First-principles data

Calculations on ZnTe (F-43m) with Cu replacing 3.12% of the Zn atoms (5.6×10²⁰ cm⁻³) (periodic array of neutral dopants, at the undoped r2SCAN+rVV10 lattice, no spin-orbit coupling) with r2SCAN meta-GGA (remark: not checked against measurements) yield a ratio of free-hole concentration to dopant concentration of 1.
Calculations on InAlP2:Be (P-4m2, [Be] = 3.4×10²⁰ cm⁻³, 3.12% of In sites) (ordered alloy, periodic array of neutral dopants, at the undoped r2SCAN lattice, no spin-orbit coupling) with LAK on r2SCAN geometries (remark: not checked against measurements) yield a ratio of free-hole concentration to dopant concentration of 1.
Calculations on InSb (F-43m) with Zn replacing 6.25% of the In atoms (9.0×10²⁰ cm⁻³) (periodic array of neutral dopants, at the undoped r2SCAN+rVV10 lattice, no spin-orbit coupling) with r2SCAN meta-GGA (remark: not checked against measurements) yield a ratio of free-hole concentration to dopant concentration of 1.